First-principles data

rutile GeO2 (P42/mnm), Hg on Ge's site, in its lowest form at each charge by r²SCAN (remark: not checked against measurements) → V_rel (q = 0) 11.8 Å³